Calculated properties

Crystal & Method & Remark & Result \\
\hline
a-AgGeAsS (atomic ratio Ag:Ge:As:S = 5:50:12:33) & r2SCAN with HSE06's shift & a learned potential made the glass; this method failed a lab check: Tauc gap, between like materials & theoretical Tauc gap 0.619 eV \\
amorphous Zr38Te62 oxide & r2SCAN with HSE06's shift & a learned potential made the glass & theoretical Tauc gap 3.66 eV; refractive index at 633 nm 2.081 \\
a-Si–Al–O–N (35.2 at.% Si, 3.9 at.% Al, 29.8 at.% O and 31 at.% N) & r2SCAN with HSE06's shift & a learned potential made the glass & theoretical Tauc gap 5.18 eV; refractive index at 633 nm 1.791 \\
amorphous Ge30Si16Se41S13 & r2SCAN with HSE06's shift & a learned potential made the glass; this method failed a lab check: Tauc gap, between like materials & theoretical Tauc gap 1.09 eV \\
a-Zr–Si–Ta–Hf–O (19.4 at.% Zr, 9.2 at.% Si, 2.6 at.% Ta, 1.6 at.% Hf and 67.1 at.% O) & r2SCAN with HSE06's shift & a learned potential made the glass & theoretical Tauc gap 5.21 eV; refractive index at 633 nm 1.988 \\
a-Ti–Nb–O (25.8 at.% Ti, 6.5 at.% Nb and 67.7 at.% O) & r2SCAN with HSE06's shift & a learned potential made the glass & theoretical Tauc gap 3.96 eV; refractive index at 633 nm 2.405 \\
amorphous Ta72Al20Ti8 oxide & r2SCAN with HSE06's shift & a learned potential made the glass & theoretical Tauc gap 4.61 eV; refractive index at 633 nm 2.011 \\
a-Al–Lu–Y–O (26.4 at.% Al, 8 at.% Lu, 5.6 at.% Y and 60 at.% O) & r2SCAN with HSE06's shift & a learned potential made the glass & theoretical Tauc gap 5.56 eV; refractive index at 633 nm 1.787 \\
amorphous Y31Si24Zr24Hf21 oxynitride with 16% N & r2SCAN with HSE06's shift & a learned potential made the glass & theoretical Tauc gap 4.18 eV; refractive index at 633 nm 2.065 \\
a-Hf–Sr–Nb–O (19.6 at.% Hf, 11.6 at.% Sr, 5.1 at.% Nb and 63.6 at.% O) & r2SCAN with HSE06's shift & a learned potential made the glass & theoretical Tauc gap 4.87 eV; refractive index at 633 nm 1.979 \\
a-GeAsSbTe (atomic ratio Ge:As:Sb:Te = 22:24:22:32) & r2SCAN with HSE06's shift & a learned potential made the glass; this method failed a lab check: Tauc gap, between like materials & theoretical Tauc gap 0.428 eV \\
a-In–Al–Sn–O (15.3 at.% In, 14.6 at.% Al, 8.4 at.% Sn and 61.7 at.% O) & r2SCAN with HSE06's shift & a learned potential made the glass & theoretical Tauc gap 2.79 eV; refractive index at 633 nm 1.945 \\
a-GeSbSe (atomic ratio Ge:Sb:Se = 6:34:60) & r2SCAN with HSE06's shift & a learned potential made the glass; this method failed a lab check: Tauc gap, between like materials & theoretical Tauc gap 1.44 eV \\
a-Si–Ta–O (15.4 at.% Si, 15.4 at.% Ta and 69.2 at.% O) & r2SCAN with HSE06's shift & a learned potential made the glass & theoretical Tauc gap 5.07 eV; refractive index at 633 nm 1.780 \\
a-SiAsTe (atomic ratio Si:As:Te = 29:40:31) & r2SCAN with HSE06's shift & a learned potential made the glass; this method failed a lab check: Tauc gap, between like materials & theoretical Tauc gap 0.894 eV \\
a-GeTe (atomic ratio Ge:Te = 49:51) & r2SCAN with HSE06's shift & a learned potential made the glass; this method failed a lab check: Tauc gap, between like materials & theoretical Tauc gap 0.346 eV \\
a-AsSbTe (atomic ratio As:Sb:Te = 18:27:55) & r2SCAN with HSE06's shift & a learned potential made the glass; this method failed a lab check: Tauc gap, between like materials & theoretical Tauc gap 0.676 eV \\
amorphous Ta75Zr19Nb6 oxide & r2SCAN with HSE06's shift & a learned potential made the glass & theoretical Tauc gap 4.72 eV; refractive index at 633 nm 2.110 \\
a-Sn–Al–Zn–O (19.6 at.% Sn, 13.3 at.% Al, 4.1 at.% Zn and 63.1 at.% O) & r2SCAN with HSE06's shift & a learned potential made the glass & theoretical Tauc gap 2.87 eV; refractive index at 633 nm 1.935 \\
a-GeSeS (atomic ratio Ge:Se:S = 47:25:28) & r2SCAN with HSE06's shift & a learned potential made the glass; this method failed a lab check: Tauc gap, between like materials & theoretical Tauc gap 1.16 eV \\
amorphous Si49Ge14Te37 & r2SCAN with HSE06's shift & a learned potential made the glass; this method failed a lab check: Tauc gap, between like materials & theoretical Tauc gap 0.896 eV \\
a-Ge3Te2S5 & r2SCAN with HSE06's shift & a learned potential made the glass; this method failed a lab check: Tauc gap, between like materials & theoretical Tauc gap 1.32 eV \\
a-Nb–Si–O (23 at.% Nb, 6.5 at.% Si and 70.5 at.% O) & r2SCAN with HSE06's shift & a learned potential made the glass & theoretical Tauc gap 4.28 eV; refractive index at 633 nm 1.989 \\
a-GeS (atomic ratio Ge:S = 29:71) & r2SCAN with HSE06's shift & a learned potential made the glass; this method failed a lab check: Tauc gap, between like materials & theoretical Tauc gap 2.39 eV \\